Calculated properties

- beta-Ga2O3 (space group C2/m), N on O's site, on the O site with 3 Ga neighbours at a mean 1.87 Å, net spin 1 μB at charge 0 and 0 μB at charge -1, in a metastable form at charge -1: HISS (remark: such values missed their lab check) vertical PL energy, conduction band electron captured by the defect at q = 0 0.48 eV, vertical photoionization energy for electron emission from charge state -1 2.86 eV
- Ag in place of Li at the 180° domain wall on (11-20) in R3c LiNbO3, the Y wall, charge 0, defect at (0.25, 0.25, 0.25) of the non-polar parent's rhombohedral cell, one defect per 82 Å² of wall: r2SCAN on r2SCAN+rVV10 geometries (remark: not checked against measurements) domain-wall binding energy of the defect (positive = bound) 0.101 eV, absolute domain-to-domain energy difference of the defect 0.001 eV
- an isolated pair of neutral Kr and Ir atoms, lowest electronic state found, head-on collision, by centre-of-mass energy: scalar-relativistic LDA (remark: not checked against measurements) classical turning point at 300 eV 0.938 angstrom, classical turning point at 1000 eV 0.695 angstrom, classical turning point at 3000 eV 0.512 angstrom
- Ta2Si (ditantalum silicide) (space group I4/mcm, #140), V_Ta-V_Si divacancy: PBEsol + transition-state theory with r2SCAN vibrations (remark: the same calculation in r2SCAN missed its lab check on diffusion in compounds) base-10 logarithm of the c-axis defect diffusivity in cm²/s at 300 °C -9.4
- Al(CH3)3I on the Al-terminated (110) surface of Al3Ta: RPBE//rev-vdW-DF2 (remark: the same calculation in rev-vdW-DF2 missed its lab check) ΔEf [Al(s), CH4(g), HI(g), H2(g) reference] 0.65 eV
- alpha-quartz silicon(IV) oxide (space group P3221, #154), interstitial Ag atom, charge 0, spin 1/2, about C2 symmetry, nucleus: Si with 4 O at 1.63 to 1.71 Å and 1 Ag at 2.46 Å, 2.46 Å from the atom with the most spin: PBEsol on HSE06 geometries (remark: this charge is never the stable one) Voronoi spin population of the atom 0.141 electrons
- amorphous-phase In2O3, reaction In-O + H2O → In-OH + H-O of one molecule with one In-O bond, at one 2.07 Å bond picked for a low transition state and for a low product, with the attacked In bonded to 5 O, and the leaving O to 3 In at angles of 90° and 143° to the bond: PBE0-D3(BJ) on r2SCAN+rVV10 geometries (remark: not checked against measurements; a learned potential made the glass; other bonds change too; the search is unsure in glasses with a metal) encounter complex energy relative to the infinitely separated molecule and glass 0.20 eV
- otherwise clean Si(001)-2×1 with one Ge atom at the nearest like top-layer site not bonded to the site, reaction Cl* + H* → HCl(g) (recombinative desorption) at the two atoms of one dimer (Si-Cl and Si-H), 2.36 nm² cell: rev-vdW-DF2//r2SCAN+rVV10 (remark: not checked against measurements) reaction energy to the separated products 2.64 eV
- GaN(10-10) with Ga-NH2 and N-H surface groups, one on each top Ga and N atom, reaction N-GaMe2* + H → N-GaMe(CH2)* + H2 (hydrogen abstraction by a radical; following N-H* + GaMe3 → N-GaMe2* + CH4; the grafted Ga is bonded to one N and one NH2 of the surface), 0.99 nm² cell: RPBE//r2SCAN+rVV10 (remark: not checked against measurements) barrier height referenced to the adsorbed state 0.11 eV, TS energy vs. separated reactants 0.22 eV, Ea,rev (from adsorbed products) 0.44 eV, Ea,overall incl. desorption (largest energy increase from any state to a later one) 0.22 eV
- the reaction Ru(EtCp)* → Ru* + (EtCp)* on Ru/Si-terminated CsCl-type RuSi(110): harmonic transition-state theory on optB88-vdW//rev-vdW-DF2 (remark: the same calculation in rev-vdW-DF2 missed its lab check on barriers) log10 of the forward rate constant in s⁻¹ at 200 °C -10.8, log10 of the forward rate constant in s⁻¹ at 300 °C -6.7, log10 of the forward rate constant in s⁻¹ at 400 °C -3.8, log10(k_rev/s⁻¹) at 300 °C, per site at unit coverages 8.9
- amorphous Al2O3 with 7.2 OH/nm², H2 adsorbed on a full inhibitor layer of ethanethiol (bound by EtSH + OH* → C2H5S* + H2O; 4.5 per nm²), 1.11 nm² cell: transition-state theory on rev-vdW-DF2//r2SCAN+rVV10 (remark: r2SCAN+rVV10 missed its lab check on layers' densities and losses; one patch of a glass that a learned potential made; the slab has a lower form) log10 of the first-order rate constant for molecular desorption in s⁻¹ at 350 °C 13.1, log10 of the first-order rate constant for molecular desorption in s⁻¹ at 450 °C 13.0
- wurtzite Ga0.75Sc0.25N with In on 4.17% of the cation sites, stress-free, one quasi-random Ga34Sc12In2N48 cell, lowest unconstrained path found for polarization reversal in 48 formula units: r2SCAN+rVV10 transition-state cell volume normalised by the number of cation sites 24.76 Å^3, c/a at the transition state 1.592, calculated energy gap (at the transition state) 2.31 eV
- bare TiSi2 (001) substrate (C54 phase), surface Ti atom (bonded to H and 8 Si, and to Si of the adsorbate; level with the adsorbate-free surface's top heavy atom) beside reacted SiH2I2 (split into SiH2 (on Si and Ti) and 2 × I (on Ti)), coverage 0.64 per nm²: RPBE ΔSCF on r2SCAN+rVV10 geometries (remark: its lab check passed, but had no case like this; the thin slab distorts; the surface is metastable, as it has a lower form; other products may be lower) XPS chemical shift of Ti 2p3/2 from the substrate component 0.46 eV
- wurtzite Al0.75Sc0.25N alloyed with Ca and Hf at 4.17% and 4.17% of the cation sites, respectively, stress-free, one quasi-random Al32Sc12Hf2Ca2N48 cell: HSE06 (remark: not checked against measurements) a 3.273 angstrom, unit-cell dimension along the c axis 5.022 angstrom
- isolated neutral Ar–Rb atom pair, lowest electronic state found, classical scattering by the repulsive part of the potential, by centre-of-mass energy: scalar-relativistic LDA (remark: not checked against measurements) transport cross section at 100 eV 4.45 Å², transport cross section at 300 eV 2.51 Å², transport cross section at 1000 eV 1.19 Å², transport cross section at 3000 eV 0.568 Å²
- amorphous In-Ga-Zn oxide (In:Ga:Zn = 4:1:1), O atom (bonded to 3 In; 2.94 Å from the defect) at an O vacancy (charge 0; the missing O was bonded to 4 In; nearest metals In at 1.6 Å, In at 2.0 Å, In at 2.2 Å, In at 2.6 Å and Ga at 3.7 Å): LAK on r2SCAN geometries (remark: such values missed their lab check; a learned potential made the glass; it may ionize in a larger cell) ¹⁷O QCC (C_Q) 4.40 MHz
- the gas-phase ion-pair formation e⁻ + ReO3F → ReO3⁺ + F⁻ + e⁻: ωB97M-V//ωB97X-D3(BJ) (remark: not checked against measurements) reaction threshold energy from thermochemistry at 0 K 12.76 eV
- β-Si3N4(0001) with mixed OH/NH termination (6.0 and 6.0 groups per nm², respectively), reaction O-H* + Hf(NO3)4 → O-Hf(NO3)3* + HNO3, 1.50 nm² cell: optB88-vdW//r2SCAN+rVV10 (remark: not checked against measurements; the slab has a lower form) reaction energy before product desorption, relative to the separated reactants -0.78 eV, E(separated products) − E(separated reactants) -0.13 eV, net reaction energy with reactants and products at infinite separation and the surface annealed -0.28 eV, desorption energy E_des of the gas-phase product 0.65 eV
- dissociative electron attachment to gas-phase GaFCl2 yielding F⁻ and GaCl2: r2SCAN-D4//ωB97X-D3(BJ) (remark: not checked against measurements) reaction threshold energy from thermochemistry at 0 K 1.81 eV
- a 5-atom Mn cluster on monolayer MoS2, unreacted with the surface: rev-vdW-DF2 (remark: the same calculation in r2SCAN+rVV10 missed its lab check) energy of the heaped or upright form less the flat-lying form -0.91 eV
- amorphous TiO2 with 4.1 OH/nm², reaction O-H* + MoO2Cl2 → O-MoO2Cl* + HCl at a full inhibitor layer of 3-hexyne (bound by hexyne + H* → C6H11*; 2.7 per nm²), less one molecule per cell,, 1.46 nm² cell, gas at 10 Pa: transition-state theory on optB88-vdW//r2SCAN+rVV10 (remark: not checked against measurements; an unconfirmed saddle; one patch of a glass that a learned potential made; the separated products may be too high; with estimated vibrations) log10 of net reaction events per site per second at 250 °C, disregarding competing reactions 4.2, log10 of net reaction events per site per second at 400 °C, disregarding competing reactions 4.1, log10 of net reaction events per site per second at 550 °C, disregarding competing reactions 4.0
- bare Ru(0001) surface, ordered monolayer of the phosphonic acid C11H25O3P (R-PO(OH)2 → RPO3H* + ½ H2, R = undecyl), 3.17 molecules per nm², 1 per cell: rev-vdW-DF2 (remark: this kind of calculation missed its lab check) film thickness from the topmost atom of the uncoated substrate to the topmost atom of the monolayer, ignoring hydrogen 11.1 angstrom
- CH3OH(ads) → CH3(ads) + OH(ads) on IrSi(011) with Si termination, axes b < a < c: optB88-vdW//rev-vdW-DF2 (remark: not checked against measurements) ΔE_rxn (species adsorbed separately) -1.74 eV
- HCl-mediated In–O bond scission in [In(OH)3–OSi(OH)3]⁻ (In silicate cluster model) in water, 3 further explicit waters, etchant at 1 mol/L, its parts already together, a path on which the metal first binds the new group: ωB97M-V/C-PCM//B3LYP-D4 (remark: this method missed its lab check; includes the metal's uptake of water; the metal may hold too few waters; forms with a further bridge, which can be much lower, were left out) complexation free energy at 25 °C (reactant complex minus separated reactants) -69.3 kJ/mol, activation free energy from the separated reactants to the first transition state (In–Cl bond formation) at 25 °C -66.3 kJ/mol, Gibbs free energy at 25 °C of intermediate Int1 (after the metal binds a new ligand other than water, before bond cleavage) referenced to the infinitely separated reactants -95.1 kJ/mol, Gibbs energy ΔG at 25 °C of transition state 2 (2 hydrogen transfers) referenced to infinitely separated reactants -57.9 kJ/mol, G(INT2) − G(separated reactants) at 25 °C (bond intact, new non-aqua ligand on the metal) -82.6 kJ/mol, Gibbs free energy change from the isolated reactants to transition state 3 (indium–oxygen bond scission) at 25 °C -69.7 kJ/mol
- C2H4(ads) → CH2CH(ads) + H(ads) on the Co(0001) surface: harmonic transition-state theory on optB88-vdW//rev-vdW-DF2 (remark: the same calculation in rev-vdW-DF2 missed its lab check on barriers) log10 of the forward rate constant in s⁻¹ at 200 °C 7.8, log10 of the forward rate constant in s⁻¹ at 300 °C 8.7, log10 of the forward rate constant in s⁻¹ at 400 °C 9.4, log10(k_rev/s⁻¹) at 300 °C, per site at unit coverages 8.5, log10 of the fraction of gas-phase collisions with the surface that lead to reaction at 300 °C 0.0
- amorphous InGaZnO4 quenched at 270 K/ps, O atom (of a hydroxyl; neighbours Ga at 2.06 Å (which has 5 O), Zn at 2.14 Å (5 O), In at 2.17 Å (6 O); H at 0.964 Å; 0.96 Å from the defect) at interstitial H (charge +1; as a hydroxyl; nearest metals Ga at 2.3 Å, In at 2.5 Å, Ga at 2.5 Å, Zn at 2.6 Å and Ga at 2.7 Å): HSE06 on r2SCAN geometries (remark: such values missed their lab check; a learned potential made the glass) ¹⁷O QCC (C_Q) -6.14 MHz, EFG asymmetry parameter η 0.47
- CH2OH adsorbed on the Al/Rh termination of RhAl(110): optB88-vdW//rev-vdW-DF2 (remark: the same calculation in rev-vdW-DF2 missed its lab check) E_f [CH4(g)/H2O(g)/H2(g) reference] 0.95 eV
- polar orthorhombic zirconium(IV) oxide, C atom occupying a Zr lattice site: r2SCAN nearest-neighbour distance dNN of C (neighbour: O), charge 0 1.28 angstrom, off-center distance of the C dopant, charge state 0 1.28 angstrom, nearest-neighbour distance dNN of C (neighbour: O), charge -2 1.29 angstrom, off-center distance of the C dopant, charge state -2 1.64 angstrom
- amorphous organosilicate dielectric (SiCOH) with a CH2 bridge fraction of 0.25 (model composition Si32C16O48H32), reaction Si-O + H2 → Si-H + H-O of one molecule with one Si-O bond, at one 1.63 Å bond picked as typical, with the attacked Si bonded to 4 O, and the leaving O to 2 Si at an angle of 128° to the bond: transition-state theory on r2SCAN+rVV10 (remark: not checked against measurements; the glass is a bond-switching model; may be several orders of magnitude too high; no tunnelling or back reaction) log10 rate coefficient (s⁻¹, molecule already at the bond, 25 °C) -37.7, reaction rate per bond at 25 °C in equilibrium with a gas reservoir at 1 bar (log10 of the value in s⁻¹) -39.3
- reaction ScCl3(C2H4)(g) + e⁻ → ScCl2(C2H4)⁺(g) + Cl⁻(g) + e⁻: PBE0-D3(BJ)//ωB97X-D3(BJ) (remark: not checked against measurements) reaction threshold energy from thermochemistry at 0 K 8.05 eV
- the reaction cyclo[C(CHCH3)CHCHCHCH]* → cyclo[C(CH)CHCHCHCH]* + CH3* on Ni-terminated δ-Ni2Si(100) (axes b < a < c): RPBE//rev-vdW-DF2 energy barrier for the surface reaction from the adsorbed initial state 1.68 eV, apparent activation energy relative to the gas-phase reactant 0.55 eV
- an O vacancy near the interface of amorphous Al2O3 on amorphous InGaZn4O7, 0.4 Å into the amorphous Al2O3 from interface 2, total charge +1, reaction: H in the O vacancy → the vacancy + H on a nearby anion: HSE06 (remark: one path at one site in one model; not checked against measurements) Ea (forward) 1.29 eV, back-reaction barrier, Eb,rev 0.75 eV, energy difference between final and initial states, E_f − Ei 0.54 eV